Calculations on the sodium tin hydride NaSnH (Ama2) with r²SCAN yield a lowest optical phonon frequency at Γ (imaginary shown as negative) of 36.50 cm-1.